{"compound": "orthorhombic HfZr3N (hafnium zirconium nitride)", "space_group": "Pmn21", "method": "r²SCAN", "shortest Hf–N distance [angstrom]": 2.22, "shortest Zr–N distance [angstrom]": 2.26}
{"compound": "HfZr2InB", "space_group": "P4/mmm", "method": "r²SCAN", "resistivity × MFP, worst axis [×10⁻¹⁶ Ω m²]": 18.2}
{"compound": "tetragonal Sr-Mg-Pt-Al compound SrMgPt2Al", "space_group": "I-4m2", "method": "r²SCAN", "bulk elastic modulus [GPa]": 90}
{"compound": "monoclinic Ca2Pd6InB (calcium palladium indium boride)", "space_group": "C2/m", "method": "r²SCAN", "reflectance at a wavelength of 450 nm [%]": 56, "reflectance at a wavelength of 550 nm [%]": 57, "reflectance at a wavelength of 633 nm [%]": 57, "reflectance at a wavelength of 650 nm [%]": 55}